According to PBE, GaAl2As3 (P3m1) (+2.4% biaxial strain in the (0001) plane) has a strain-induced change in total energy of 12.08 meV/atom and a mean in-plane stress σ_∥ (positive = tensile) of 3.287 GPa.
According to MACE-MPA-0 (machine-learned potential), Sc2GaAlO6 (P-6m2) (+0.75% biaxial strain in the (10-10) plane) has a strain-induced change in total energy of 1.048 meV/atom and a mean in-plane stress σ_∥ (positive = tensile) of 2.024 GPa.
At the MACE-MPA-0 (machine-learned potential) level, the indium aluminum oxide In3AlO6 (No. 146) (+0.5% biaxial strain in the (11-20) plane) shows a strain-induced change in total energy of 0.498 meV/atom and a mean in-plane stress σ_∥ (positive = tensile) of 1.317 GPa.
According to MACE-MPA-0 (machine-learned potential), MnVO4 (P21/c) (+1.6% biaxial strain in the (010) plane) has a strain-induced change in total energy of 3.763 meV/atom and a mean in-plane stress σ_∥ (positive = tensile) of 3.607 GPa.
At the LDA level, Ge8SSe7 (No. 6) (-2.4% biaxial strain in the (001) plane) shows a strain-induced change in total energy of 9.487 meV/atom and a mean in-plane stress σ_∥ (positive = tensile) of -2.272 GPa.
According to Stillinger-Weber (force field), 4H-SZn (-2.25% biaxial strain in the (0001) plane, other dimensions held) has a strain-induced change in total energy of 14.36 meV/atom and a mean in-plane stress σ_∥ (positive = tensile) of -6.182 GPa.
At the SevenNet-l3i5 (machine-learned potential) level, intermetallic FePd (No. 194) (-2% biaxial strain in the (0001) plane) shows a strain-induced change in total energy of 9.464 meV/atom and a mean in-plane stress σ_∥ (positive = tensile) of -5.933 GPa.
According to r2SCAN, the iron vanadium oxide FeVO3 (No. 161) (+3% biaxial strain in the (0001) plane) (remark: doubtful) has a strain-induced change in total energy of 19.02 meV/atom.
According to PET-OMAD-S (machine-learned potential), InGa3O6 (R3) (-1.6% biaxial strain in the (0001) plane) has a strain-induced change in total energy of 7.048 meV/atom and a mean in-plane stress σ_∥ (positive = tensile) of -6.716 GPa.
At the EAM (force field) level, W3Mo2 (Fmmm) (-1.2% biaxial strain in the (100) plane) shows a strain-induced change in total energy of 7.849 meV/atom and a mean in-plane stress σ_∥ (positive = tensile) of -6.627 GPa.
At the PBEsol level, the rubidium gallium oxide RbGaO2 (No. 227) (-1% biaxial strain in the (001) plane) shows a strain-induced change in total energy of 0.504 meV/atom.
At the PBE level, the indium aluminum phosphide InAlP2 (No. 115) (+1% uniaxial strain along [110], other dimensions held) shows a strain-induced change in total energy of 0.645 meV/atom and a uniaxial stress (+ tensile, − compressive) of 1.060 GPa.